Calculated properties

- PbSb2Te4 (space group R-3m): rev-vdW-DF2 computed gap between filled and empty levels 0.162 eV
- MgNaAs (space group P4/nmm), (001) surface plane, 14.2 Å film: LAK ionization potential 3.2 eV
- PtLiF6 (space group R-3), Li_i[0], 32-atom cell, from the pure elements: LAK (remark: doubtful: it includes the strain energy of another functional's geometry) defect formation energy -6.1 eV
- α-lead fluoride (space group Pnma), (010) surface plane, 3.9 Å film: r2SCAN meta-GGA (remark: doubtful: it includes the strain energy of another functional's geometry) surface energy 0.3 J/m²
- hafnium diselenide (HfSe2), Br_Se in a sheet, 7.14% Br: HSE06 hybrid DFT computed widest gap near the Fermi level 1.131 eV, computed gap between filled and empty levels 0.000 eV, net spin moment of the cell 1 μB, largest spin moment on one atom 0.118 μB
- GeBi2Te4 (space group R-3m), 2D form, 1 layer: rev-vdW-DF2 electron affinity 4.4 eV
- CdPbTe2 (space group R3m), 2D form, 1 layer: PBE0@PBE computed band gap 2.3 eV
- Zn6Sr3Sb5As (space group P31m): PET-OMAD-S (machine-learned potential) transverse speed of sound in a polycrystal 1.661 km/s, elastic Debye temperature 188.8 K